Calculated properties

Q: What does HSE06 hybrid DFT give for K2VCl3F (space group Immm) (spins alternating (110) planes)?
A: The highest spin moment of any atom is 2.671 μB.

Task: estimate the mTASK result for MnB2 (space group P6/mmm) (+2.4% uniaxial strain along [0001], other dimensions held).
Answer: net magnetic moment μ 0.00 Bohr magnetons per atom
In experiments on unstrained MnB2 (AlB2 type, P6/mmm), the saturation moment per atom is 0.0833 μB (bulk magnetic measurements).